tetragonal InMgRuZr [P4mm, tetragonal], (1 1 0)-oriented surface, thickness t = 11.6 Å / DFT-PBEsol / WF 4.14 eV
tetragonal Ba<sub>4</sub>O<sub>12</sub>Sn<sub>2</sub>TiZr [I4/mmm, tetragonal] / SCAN (remark: doubtful: it includes the strain energy of another functional's geometry) / E<sub>form</sub> -3.07 eV per atom